SrCu2Te2 (space group I4/mmm) (+2.4% uniaxial strain along [100], other dimensions held) was studied in GGA-PBEsol, where its frequency of the lowest Γ-point optical mode (negative values denote imaginary frequencies) equals 23.10 cm-1.
Within GGA-PBEsol, CaMgGa3 (space group I-4m2) is found to have a bulk elastic modulus of 54 GPa.
AgHg2AlO4 (space group I-42m) was studied in r²SCAN, where its E_form equals -1.12 eV per atom.
Within SCAN+rVV10, Rh2MgIn (space group P4/mmm) is found to have an average volume per atom of 15.2 Å³/atom.
InGa3AlN5 (space group R3m) ((0001)-plane biaxial strain: +0.8%) was studied in HSE (remark: without LO-TO splitting), where its highest phonon wavenumber at q = 0 (without LO–TO splitting) equals 790 cm-1.
Within PBEsol+DMFT, IrRhZnSi (space group F-43m) is found to have a max. long-lived d moment (PM state) of 0.071 Bohr magnetons, a max. instantaneous d moment of 1.117 Bohr magnetons and a ratio of the quasiparticle effective mass to the band mass of 1.060.
Within GGA-PBEsol, MgZr2Ga (space group P4/mmm) is found to have an elastic stiffness coefficient c33 of 125.8 GPa, an elastic stiffness coefficient c44 of 83.19 GPa, a free-carrier plasma energy averaged over all directions of 4.431 eV, an ωp (basal plane) of 4.954 eV, a ρ × λ (directional average) of 11.18 10⁻¹⁶ Ω m² and a resistivity–mean free path product in the basal plane of 9.044 10⁻¹⁶ Ω m².
Within Stillinger-Weber (force field), CdZn3Hg2S5Se (space group Cm) is found to have an average volume per atom of 22.7 Å³/atom.
Within SevenNet-0 (machine-learned potential), NiZnGa (space group P42/mmc) is found to have an E_form of -0.30 eV per atom.
CoPt2Cu (space group P4/mmm) was studied in r²SCAN, where its magnetic moment equals 0.67 μB per atom.
Within DFT-LDA, In2SnS (space group I-42d) ((001)-plane biaxial strain: -0.75%) is found to have an energy difference ΔE with respect to the unstrained lattice of 0.623 meV/atom and a mean in-plane stress σ∥ (positive = tensile) of -0.397 GPa.
Ag2PdF3Br (space group Amm2) was studied in r²SCAN, where its average volume per atom equals 17.9 Å³/atom.